Simulation summary

Calculations on α-quartz silica in P3₂21 with DFT-LDA yield an energy relative to the C2221 structure of -12.04 meV/atom.